AgCuCdSiSe4 (I-4, tetragonal), keeping the AgCuZnSiSe4 lattice by PET-OMat-S (machine-learned potential) → lowest optical phonon frequency at Γ (imaginary shown as negative) 25.05 cm⁻¹
Nb2PtAl3 (Cmmm, orthorhombic), biaxially strained by +2% in the (001) plane by BEEF-vdW → volume 16.5 Å³/atom
Na2GeTeO6 (R-3, rhombohedral) by CAM-B3LYP+SOC → bulk modulus K 187 GPa
MnRh2Al3 (P4/mmm, tetragonal), biaxially strained by -1.5% in the (001) plane by HISS → density of states within about 0.2 eV of the Fermi energy 0.243 states/eV per atom, near-E_F spin polarization -52.03 %, maximum site-projected spin moment 3.818 μ_B, strain-induced change in total energy 4.244 meV per atom, mean in-plane stress σ_∥ (positive = tensile) -2.902 GPa
SiSSe (Cc, monoclinic), keeping the GeSSe lattice by HSE06 → theoretical minimum direct energy gap 3.837 eV
MnInSn (I4mm) by PBEsol (remark: doubtful: the cell is unstable against strain in DFT) → C11 92.45 GPa, C12 45.94 GPa, C13 51.05 GPa, C33 67.43 GPa, C44 -58.65 GPa
CaPb4Se3S2 (Cm, monoclinic) by r2SCAN → volume 27.8 Å³/atom
monoclinic β-MoO3 by r2SCAN → highest Γ-point phonon frequency of the simulation cell 1024 cm⁻¹
AgZnAlTe3 (Cm) by r2SCAN → E_f -0.46 eV atom⁻¹
Zn4Si (I-42m, tetragonal) by r2SCAN (remark: without LO-TO splitting) → maximum zone-center phonon frequency (no LO-TO splitting) 323 cm⁻¹
Ag2AuTlTiSe4 (P-42m, tetragonal) by HSE06 → theoretical minimum direct energy gap 2.449 eV
ZnHfO3 (R3c) by HSE06 → volume 11.6 Å³/atom
Pt2Cu2InSn (I4mm) by r2SCAN → volume 16.7 Å³/atom
In4AlAs4Sb (R3m, rhombohedral), strained +1.5% in shear between [1-100] and [11-20] by PET-MAD-S 1.6+D3(BJ) (machine-learned potential) → lowest optical phonon frequency at Γ (imaginary shown as negative) 29.71 cm⁻¹
Li3NbO4 (I4/mmm), at 3 GPa by r2SCAN → lowest optical phonon frequency at Γ (imaginary shown as negative) -88.49 cm⁻¹, relative permittivity ε_r (electronic contribution, averaged over directions) 4.546, directionally averaged long-wavelength refractive index 2.132
SrCrF6 (P312, trigonal), keeping the SrMoF6 lattice by HISS → maximum site-projected spin moment 1.741 μ_B